a shorted capacitor of wurtzite AlN (0001) between NiAl(110) electrodes, 8 cation planes thick, CsCl-type NiAl strained to fit the film, abrupt single-domain model, polarized from bottom to top, with one N moved from the film's outermost layer into the electrode at the top interface, one per 42 Å², neutral cell, planes counted from the interface that the polarization points away from by r²SCAN+rVV10 (remark: not checked against measurements; the electrode is strained by up to 6.0%) → out-of-plane polar cation–anion displacement in cation layer 7 0.59 Å
wurtzite-type ZnO(0001) capacitor with Hf-terminated HfN(111) electrodes at zero bias, 8 cation planes thick, rock-salt HfN strained to fit the film, single domain, planes counted from the interface that the polarization points away from by r²SCAN+rVV10 (remark: not checked against measurements; an interface reacted) → out-of-plane polar cation–anion displacement in cation layer 7 0.73 Å, out-of-plane polar cation–anion displacement in cation layer 8 -2.05 Å
a shorted capacitor of polar (Pca21) Hf0.5Zr0.5O2 (111) between Pt(111) electrodes, 10 cation planes thick, ordered alloy, fcc Pt strained to fit the film, abrupt single-domain model, polarization counted from cubic fluorite, planes counted from the interface that the polarization points away from by r²SCAN+rVV10 (remark: not checked against measurements; an electrode reconstructed) → out-of-plane polar cation–anion displacement in cation layer 7 0.17 Å, out-of-plane polar cation–anion displacement in cation layer 8 0.17 Å, out-of-plane polar cation–anion displacement in cation layer 9 0.17 Å, out-of-plane polar cation–anion displacement in cation layer 10 0.23 Å
shorted capacitor of wurtzite Al0.67Sc0.33N (0001) on Al(111) and under Ru(0001), 8 cation planes thick, ordered alloy with zigzag chains of the rarer cation, fcc Al and hcp Ru strained to fit the film, abrupt single-domain model, polarized toward the top interface, planes counted from the interface that the polarization points away from by r²SCAN+rVV10 (remark: not checked against measurements; an electrode reconstructed) → out-of-plane polar cation–anion displacement in cation layer 7 0.52 Å, out-of-plane polar cation–anion displacement in cation layer 8 0.57 Å
a shorted capacitor of wurtzite AlN (0001) between Ti-ended TiN(111) electrodes, 8 cation planes thick, rock-salt TiN strained to fit the film, abrupt single-domain model, with 1 N added for each outermost cation at its top interface, polarized toward the top interface, planes counted from the interface that the polarization points away from by r²SCAN+rVV10 (remark: not checked against measurements) → out-of-plane polar cation–anion displacement in cation layer 7 0.60 Å, out-of-plane polar cation–anion displacement in cation layer 8 0.60 Å
wurtzite-type Al0.67Sc0.33N(0001) capacitor with Ti-terminated TiN(111) electrodes at zero bias, 8 cation planes thick, ordered alloy with zigzag chains of the rarer cation, rock-salt TiN strained to fit the film, abrupt single-domain model, with Mo in place of the metal of the electrode's first plane at its top interface, polarized away from the top interface, planes counted from the interface that the polarization points away from by r²SCAN+rVV10 (remark: not checked against measurements; the electrode is strained by up to 5.6%; an electrode reconstructed) → out-of-plane polar cation–anion displacement in cation layer 7 0.52 Å, out-of-plane polar cation–anion displacement in cation layer 8 0.55 Å